Computed values

## a-SiO2 with a surface OH coverage of 4.1 per nm², reaction O-H* + Ru(PhEt)(Et-chd) → O-Ru(PhEt)(Et-chd·H)* (Ru(PhEt)(Et-chd) = (1-ethyl-1,4-cyclohexadiene)(ethylbenzene)ruthenium) at a full inhibitor layer of bis(dimethylamino)dimethylsilane (bound by SiMe2(NMe2)2 + H* → SiC4H12N* + C2H7N; 2.1 per nm²), less one molecule per cell,, A = 1.45 nm² per cell
r²SCAN+rVV10 results
remark: not checked against measurements; one patch of a glass that a learned potential made; the reference layer relaxed to a lower form; the slab has a lower form
reaction energy to the adsorbed products, relative to the separated reactants: -0.11 eV

## substitutional Ru on the Ta site in amorphous Ni50Ta50, sample mean, one value per site
PBEsol on r²SCAN geometries results
remark: not checked against measurements; a learned potential made the glass; only 2 sites gave a value; sites were chosen for an easy hop of the host's atom
binding energy to a neighboring Ta vacancy (positive = attractive): -0.55 eV
migration energy for exchange with a neighbouring Ta vacancy: 0.65 eV

## gas-phase reaction CH3C(O)OH + cyclo[NHSiH2NHSiH2] → CH3C(O)OSiH2NHSiH2NH2, second reactant: a molecular model of a silazane ring of two Si; surface modeled: silicon nitride
transition-state theory with Eckart tunneling on ωB97M-V//ωB97X-D3(BJ) results
remark: not checked against measurements; a structure keeps a stray imaginary mode; overstated, as the saddle lies below the reactants
log₁₀ of the second-order rate constant (cm³ molecule⁻¹ s⁻¹) in the infinite-pressure limit at 100 °C: -12.1
log₁₀ of the second-order rate constant (cm³ molecule⁻¹ s⁻¹) in the infinite-pressure limit at 200 °C: -12.7
log₁₀ of the second-order rate constant (cm³ molecule⁻¹ s⁻¹) in the infinite-pressure limit at 300 °C: -13.0
log₁₀ of the second-order rate constant (cm³ molecule⁻¹ s⁻¹) in the infinite-pressure limit at 400 °C: -13.3

## gaseous FeF2(CO)3, name: tricarbonyldifluoroiron
ωB97M-V without VV10//ωB97X-D3(BJ) results
remark: not checked against measurements
mean static electronic polarizability volume α′: 9.94 Å3